{"formula": "Cu7Se4", "sg": "Pnma", "xc": "r2SCAN", "mean atomic volume [Å³ per atom]": 17.2}